DFT results

compound; space group; functional; lattice constant a [Å]; lattice constant c [Å]
Ge4N8SiSn; R3m, #160; GGA-PBEsol; 5.852; 14.45